DFT results

formula & case & functional & result \\
\hline
gaseous SiF3(NEt2) & name: (diethylamino)trifluorosilane & ωB97M-V without VV10//ωB97X-D3(BJ) & dipole moment 3.12 D \\
gaseous TiC10H27N3Si, the monomer of Ti2(C6H15NSi)2(NMe2)4 (C6H15NSi has SMILES CC[Si]([N-2])(CC)CC) & from the crystal with space group P21/c, 2 formula units per primitive cell & rev-vdW-DF2 & dipole moment 3.35 D \\
an isolated pair of neutral Ru and Bi atoms & lowest electronic state found, positive if the Bi end is positive & scalar-relativistic r2SCAN & dipole moment (0.4 Å apart) -0.95 D; dipole moment (0.45 Å apart) -3.98 D; dipole moment (0.5 Å apart) -6.03 D; dipole moment (0.6 Å apart) 3.21 D; dipole moment (0.7 Å apart) 3.96 D; dipole moment (0.8 Å apart) 3.07 D \\
gaseous SiFBr2I & name: dibromofluoroiodosilane & ωB97M-V without VV10//ωB97X-D3(BJ) & dipole moment 0.83 D \\
gaseous Sc(guan)3 & guan: N,N'-diisopropyl-2-dimethylamidoguanidinato & PBE0-D3(BJ) & dipole moment 0.00 D; HOMO energy -5.44 eV; calculated HOMO-LUMO gap 5.20 eV; zero-point energy 2286.6 kJ/mol; standard entropy at 298 K 1073 J/(mol K); harmonic wavenumber of the strongest infrared band 1562 cm-1 \\
gaseous Mn(CO)5Br & from the crystal with space group Pnma, 4 formula units per primitive cell & rev-vdW-DF2 & dipole moment 2.33 D; lowest harmonic wavenumber 54 cm-1; mean Mn-Br bond length 2.516 Å; mean Mn-C bond length 1.842 Å \\
gaseous WO(N(CH3)2)Cl3 & - & ωB97X-D3(BJ) & dipole moment 6.11 D \\
an isolated pair of neutral Ne and Ag atoms & lowest electronic state found, positive if the Ag end is positive & scalar-relativistic r2SCAN & dipole moment (0.5 Å apart) 0.02 D; dipole moment (0.6 Å apart) -0.67 D; dipole moment (0.7 Å apart) -1.72 D; dipole moment (0.8 Å apart) -2.03 D; dipole moment (0.9 Å apart) -1.88 D; dipole moment (1 Å apart) -1.54 D \\